DFT results

[optB88-vdW//rev-vdW-DF2] reaction Mo((CH3)3CN)2Cl2* + Si* → Mo((CH3)3CN)2Cl* + SiCl* on Mo(110) precovered with 11.4 Si per nm², cell cross-section 1.75 nm^2 (remark: the same calculation in rev-vdW-DF2 missed its lab check on clean surfaces' barriers; the surface itself rearranges; the clean surface's cell may differ in width): ΔΔE_TS (covered − clean, each vs. gas phase) = 2.69 eV
[B3LYP-D4/C-PCM] second transition state in the aqueous cleavage of the Si-O bond of Si(OH)3-OC(O)CH3 (a cluster model of deposited SiO2) by H3PO4, 3 further explicit waters, etchant at 1 mol/L, associative path; at this point: Si-O breaks and 2 H transfers: d(Si–O) for the bond to the leaving group = 1.907 Å, magnitude of the imaginary frequency ν‡ = 698 1/cm
[RPBE//r2SCAN+rVV10] a-Ta2O5 (4.7 OH/nm²), etch step HCl(g) → Cl (held as an anion, near the surface but with no covalent bond to it) + H (on 1 O) (HCl splitting its H-Cl bond, starting over Ta and O), supercell cross-section 1.27 nm² (remark: not checked against measurements; one patch of a glass that a learned potential made; the surface is metastable, as it has a lower form): binding energy of the reactant to the surface (negative if bound) = -0.18 eV, energy change on forming the product from the separated reactants = -0.23 eV, E_product,min − E_reactants for the same dissociation, product bonding not necessarily as written = -0.54 eV
[RPBE] B/Pd(100) (single adatom) (remark: not checked against measurements; the program warned about an electronic state; the slab's magnetism may be an artefact): adatom binding energy relative to the free atom (negative = bound) = -7.375 eV
[RPBE] indium monoarsenide (InAs) [F-43m], at a constant hydrostatic pressure of 4 GPa: a-axis length = 6.098 Å [measured: InAs (cubic, F-43m) at ambient pressure: a = 6.04 Å]
[r²SCAN] Ta at the coincidence interface of Rh(111) with Ta-terminated WC-type TaN(0001), solute replacing the most compressed Rh atom, one per 1.00 nm², 16:13 surface-cell coincidence, 13.9° rotation, strain on TaN 1.5% and 1.5% (remark: not checked against measurements; an idealized interface, with no sites tried inside the TaN): segregation energy relative to a substitutional site in bulk Rh (negative = favorable segregation) = 0.37 eV
[r²SCAN] interstitial C near SiO2 on the (0001)/(000-1) faces of 4H-SiC, model 3, 1.5 Å into the 4H-SiC from interface 1, the Si face, (0001), of 4H-SiC against SiO2, bonded to 2 C + 1 Si at charge +2, bonded to 1 C + 3 Si at charge -2 (remark: one site in one model; the defect moves or rebonds away from this site; its depth differs with its charge; the same calculation in HSE06 missed its lab check): defect level (+2/+1) above EV of 4H-SiC = 0.03 eV, defect level (+1/0) above EV of 4H-SiC = 0.80 eV
[DD-PBE0 on HSE06 geometries] wurtzite GaN [P63mc], interstitial W, charge +2, spin 1, about Cs symmetry, nucleus: Ga with 4 N at 1.91 to 2.00 Å, 2.86 Å from the atom with the most spin (remark: the isotropic part lacks core polarization): A_iso(⁶⁹Ga) = 48.7 MHz, dipolar hyperfine coupling T(⁶⁹Ga) (A∥ = A_iso + 2T) = 2.26 MHz
[ωB97M-V/SMD//B3LYP-D4] aqueous oxidation of the Si-Sb bond of Si(OH)3-SbH2 (a cluster model of antimony-doped silicon) by H2O2, 3 extra explicit H2O, [etchant] = 1 M, multistep oxidation pathway (remark: this method missed its lab check): gas-phase electronic energy component of the Gibbs free energy of activation at 25 °C = -38.8 kJ/mol, continuum solvation component of the Gibbs free energy barrier at 25 °C = 75.8 kJ/mol, ZPE contribution to ΔG‡ at 25 °C = 7.2 kJ/mol, thermal enthalpy contribution to ΔG‡ at 25 °C = -5.3 kJ/mol, activation entropy term −TΔS‡ at 25 °C = 63.0 kJ/mol
[RPBE//rev-vdW-DF2] atomic Rh adsorbed on Al/Rh-terminated RhAl(110) precovered with 3.0 Cl per nm², cell cross-section 1.01 nm^2 (remark: the same calculation in rev-vdW-DF2 missed its lab check on clean surfaces): formation energy relative to the Rh bulk phase = 0.83 eV, E_ads − E_ads(clean surface), positive if weaker = 0.07 eV
[r²SCAN] germanium (Ge) [Fd-3m], (111) surface plane, 29.5 Å slab model, cleavage plane between atomic layers spaced 2.46 Å apart, reconstructed with lateral cell dimensions 4.02 Å × 6.96 Å (remark: on a k-mesh that may miss the band edges): calculated slab band gap including surface states = 0.00 eV
[RPBE on r2SCAN geometries] titanium(III) nitride (TiN) [Fm-3m], substitutional Sn impurity at the N site (SnN) (remark: not checked against measurements): defect formation energy of dissolved Sn, chemical potentials set by bulk Sn and N2 = 10.47 eV